First-principles data

Crystal, Symmetry, Theory, net spin moment [μ_B/atom]
InNi4Mg, F-43m, DFT-r2SCAN, 0.0